Compound; Space group; System; Functional; Remark; Result
ScInN2; R3m; -1.5% biaxial strain in the (0001) plane; PET-MAD-S 1.6+D3(BJ) (machine-learned potential); -; "lowest optical phonon at the zone centre (negative if imaginary) 99.27 cm⁻¹; mean lattice thermal conductivity at 300 K 65.15 W/(m K); lattice thermal conductivity across the c axis at 300 K 75.64 W/(m K); lattice thermal conductivity along the c axis at 300 K 44.15 W/(m K); mean lattice thermal conductivity at 300 K with a single isotope of each element 65.47 W/(m K)"
ordered In₀.₄Al₀.₆N; R3m, no. 160; -; DFT (PBEsol); -; "lowest optical phonon at the zone centre (negative if imaginary) 61.08 cm⁻¹; mean lattice thermal conductivity at 300 K 69.09 W/(m K); lattice thermal conductivity across the c axis at 300 K 86.97 W/(m K); mean lattice thermal conductivity at 300 K with a single isotope of each element 69.57 W/(m K)"
PbSn2S2Se; Cmc21; -; DFT-LDA; -; lowest optical phonon at the zone centre (negative if imaginary) 38.99 cm⁻¹
CoNi₃S₄; P4̄3m, no. 215; -; DFT (PBEsol); -; lowest optical phonon at the zone centre (negative if imaginary) 116.7 cm⁻¹
Rb₂Ca₂SbBi; P4mm, no. 99; uniaxial [100] strain of +3%; r2SCAN+D4; -; "lowest optical phonon at the zone centre (negative if imaginary) 41.14 cm⁻¹; mean electronic relative permittivity 5.776; long-wavelength refractive index (mean over directions) 2.403"
InS; Fmm2, no. 42; -; HSE06+D3; -; lowest optical phonon at the zone centre (negative if imaginary) 43.64 cm⁻¹
Hf5Pd; P4/mmm; -; r2SCAN meta-GGA; -; lowest optical phonon at the zone centre (negative if imaginary) 52.86 cm⁻¹
L21 Co₂MnGa; -; uniaxial [111] strain of +1.5%; HSE06 hybrid DFT; doubtful; lowest optical phonon at the zone centre (negative if imaginary) 166.7 cm⁻¹
NaMgBN₂; I4̄m2, no. 119; uniaxial [001] strain of -0.75%; r2SCAN meta-GGA; -; "lowest optical phonon at the zone centre (negative if imaginary) 173.7 cm⁻¹; mean electronic relative permittivity 2.913; long-wavelength refractive index (mean over directions) 1.707; birefringence (extraordinary less ordinary index) 0.203"
Hf₂MoPd; P4/mmm, no. 123; -; HSE06 hybrid DFT; -; lowest optical phonon at the zone centre (negative if imaginary) 67.43 cm⁻¹
Cu₃Ga₂; C2/m, no. 12; -; PET-OMAD-S (machine-learned potential); -; lowest optical phonon at the zone centre (negative if imaginary) 110.3 cm⁻¹
CdO; I4/m, no. 87; -; PET-OMat-S (machine-learned potential); -; lowest optical phonon at the zone centre (negative if imaginary) 38.24 cm⁻¹